DFT results

Calculations on ZrTi2Co6Sn3 (space group Immm, #71) with r2SCAN+rVV10 (remark: doubtful: it includes the strain energy of another functional's geometry) yield an alloy formation enthalpy from the Fm-3m parent compounds ZrCo2Sn and TiCo2Sn of 10.13 meV per atom.